Computed values

We ran LAK on r2SCAN geometries on a Ga atom (bonded to 4 O; 3.96 Å from the defect) at an O vacancy (charge 0; the missing O was bonded to 1 In, 1 Ga and 1 Zn; nearest metals Ga at 1.7 Å, Zn at 1.7 Å, In at 2.9 Å, Ga at 3.1 Å and Ga at 3.2 Å) in amorphous In-Ga-Zn-O (In:Ga:Zn = 1:2:1) (remark: such values missed their lab check; a learned potential made the glass; includes a lasting rearrangement of the glass; the sign means little, as η is near 1) and found that its ⁷¹Ga quadrupolar coupling constant C_Q is -10.1 MHz.